Within r²SCAN+U+rVV10 shifted to the HSE06 gap, NiCl$_{2}$·4H$_{2}$O (P2$_{1}$/c) is found to have a lowest photon energy with direct absorption coefficient α$_{dir}$ ≥ 1 μm⁻¹ of 5.60 eV, a calculated absorption onset energy minus bandgap of 0.01 eV, a lowest photon energy with direct absorption coefficient α$_{dir}$ ≥ 10 μm⁻¹ of 5.64 eV, a coefficient of direct absorption for 589 nm light of 0.00 per μm and an ideal solar cell efficiency η (thickness L = 0.5 μm, direct absorption) of 0.0 %.
Ti$_{8}$GaGe$_{2}$ (C2/m) was studied in r²SCAN, where its compression modulus equals 114 GPa.